r²SCAN + SOC gives BaSeF (C2/m) a spin splitting of the valence band of 0.00 meV, a valence-band spin-splitting coefficient α of 0.00 eV Å, a conduction band spin-splitting energy of 0.00 meV and a spin-splitting strength α in the conduction band of 0.00 eV Å. r²SCAN + SOC predicts that TlPbO(AsO4) (C2/c) has a spin splitting of the valence band of 0.00 meV, a valence-band spin-splitting coefficient α of 0.00 eV Å, a conduction band spin-splitting energy of 0.00 meV and a spin-splitting strength α in the conduction band of 0.00 eV Å. r²SCAN + SOC gives Cs3I2Cl (P-3m1) a spin splitting of the valence band of 0.00 meV, a valence-band spin-splitting coefficient α of 0.00 eV Å, a conduction band spin-splitting energy of 0.00 meV and a spin-splitting strength α in the conduction band of 0.00 eV Å. r²SCAN + SOC predicts that Cs2CuAuH6 (I4/mmm) has a spin splitting of the valence band of 0.00 meV, a valence-band spin-splitting coefficient α of 0.00 eV Å, a conduction band spin-splitting energy of 0.00 meV and a spin-splitting strength α in the conduction band of 0.00 eV Å. r²SCAN + SOC predicts that Ca2SnS4 (Ama2) has a spin splitting of the valence band of 1 meV and a conduction band spin-splitting energy of 0.00 meV. r²SCAN + SOC predicts that CsAgBeCl4 (P21/m) has a spin splitting of the valence band of 0.00 meV, a valence-band spin-splitting coefficient α of 0.00 eV Å, a conduction band spin-splitting energy of 0.00 meV and a spin-splitting strength α in the conduction band of 0.00 eV Å. r²SCAN + SOC gives SrSnCl4 (I-4m2) a spin splitting of the valence band of 0.00 meV, a conduction band spin-splitting energy of 9 meV and a spin-splitting strength α in the conduction band of 0.28 eV Å. r²SCAN + SOC predicts that Hg4SiS6 (Cc) has a spin splitting of the valence band of 24 meV, a conduction band spin-splitting energy of 0.00 meV and a spin-splitting strength α in the conduction band of 0.12 eV Å. r²SCAN + SOC gives CH6N6O (P21/c) a spin splitting of the valence band of 0.00 meV, a valence-band spin-splitting coefficient α of 0.00 eV Å, a conduction band spin-splitting energy of 0.00 meV and a spin-splitting strength α in the conduction band of 0.00 eV Å. r²SCAN + SOC predicts that dilead trioxide (Pb2O3) (R-3) has a spin splitting of the valence band of 0.00 meV, a valence-band spin-splitting coefficient α of 0.00 eV Å, a conduction band spin-splitting energy of 0.00 meV and a spin-splitting strength α in the conduction band of 0.00 eV Å. r²SCAN + SOC gives K3Os(SO2)(CN)4·H2O (P-1) a spin splitting of the valence band of 0.00 meV, a valence-band spin-splitting coefficient α of 0.00 eV Å, a conduction band spin-splitting energy of 0.00 meV and a spin-splitting strength α in the conduction band of 0.00 eV Å. r²SCAN + SOC predicts that Cs2Hf(BO3)2 (R-3m) has a spin splitting of the valence band of 0.00 meV, a valence-band spin-splitting coefficient α of 0.00 eV Å, a conduction band spin-splitting energy of 0.00 meV and a spin-splitting strength α in the conduction band of 0.00 eV Å. r²SCAN + SOC gives KIn(SeO3)2 (Pnma) a spin splitting of the valence band of 0.00 meV, a valence-band spin-splitting coefficient α of 0.00 eV Å, a conduction band spin-splitting energy of 0.00 meV and a spin-splitting strength α in the conduction band of 0.00 eV Å. r²SCAN + SOC gives Cs4U3Mo3O20 (P1) a spin splitting of the valence band of 39 meV, a valence-band spin-splitting coefficient α of 0.23 eV Å and a conduction band spin-splitting energy of 32 meV. r²SCAN + SOC predicts that Tl2YNpO8 (Cmmm) has a spin splitting of the valence band of 0.00 meV, a valence-band spin-splitting coefficient α of 0.00 eV Å, a conduction band spin-splitting energy of 0.00 meV and a spin-splitting strength α in the conduction band of 0.00 eV Å. r²SCAN + SOC gives MgICl (C2/m) a spin splitting of the valence band of 0.00 meV, a valence-band spin-splitting coefficient α of 0.00 eV Å, a conduction band spin-splitting energy of 0.00 meV and a spin-splitting strength α in the conduction band of 0.00 eV Å.